When the C2/c LaNbO4 (22-1)/Fd-3m Ge (111) interface is calculated with r2SCAN+rVV10 with HSE06 band edges, the valence offset (film less substrate) is -3.57 eV and the conduction offset (film less substrate) is 1.02 eV.
When the Cm AlGa3N4 (010) [wurtzite (11-20)]/Fd-3m Ca2Ta2O7 (100) interface is calculated with r2SCAN+rVV10 with HSE06 band edges, the valence offset (film less substrate) is -0.284 eV and the conduction offset (film less substrate) is -0.263 eV.
We ran r2SCAN+rVV10 with HSE06 band edges on the Pbcn AlTaO4 (010)/P63/mmc AgCoO2 (0001) interface and found that its valence offset (film less substrate) is -2.97 eV and its conduction offset (film less substrate) is -0.785 eV.
We ran r2SCAN+rVV10 with HSE06 band edges on the Immm Na2PtO2 (011)/P42/mnm SnO2 (110) interface, coincidence cell 4 and found that its valence offset (film less substrate) is 2.65 eV and its conduction offset (film less substrate) is 2.99 eV.
When the Pm-3m RbCaF3 (100)/P42/mnm NiF2 (110) interface, coincidence cell 2 is calculated with r2SCAN+rVV10 with HSE06 band edges, the valence offset (film less substrate) is -1.38 eV and the conduction offset (film less substrate) is 1.34 eV.
We ran r2SCAN+rVV10 with HSE06 band edges on the Fddd SrN6 (001)/P63/mmc MgMoN2 (10-12) interface and found that its valence offset (film less substrate) is -2.99 eV and its conduction offset (film less substrate) is 0.650 eV.
We ran r2SCAN+rVV10 with HSE06 band edges on the P63/mmc WSe2 (0001)/Pmc21 ScAlN2 (010) [wurtzite (10-10)] interface, coincidence cell 2 and found that its valence offset (film less substrate) is -0.0892 eV and its conduction offset (film less substrate) is -2.88 eV.
We ran r2SCAN+rVV10 with HSE06 band edges on Fm-3m BaS(100) on P42/mnm ZnF2(100), fit 3 and found that its valence offset (film less substrate) is 2.49 eV and its conduction offset (film less substrate) is -0.593 eV.